DFT results

Task: estimate the r2SCAN+rVV10 result for GaMnGe (#129).
Answer: density of states within about 0.4 eV of the Fermi level 0.443 states/eV per atom, spin polarisation near the Fermi level -23.54 % and largest spin moment on one atom 3.414 μB
Measurements on GaMnGe (P4/nmm) find an ordered moment of 1.66 μB (Cu2Sb type, for Mn, M(I) site).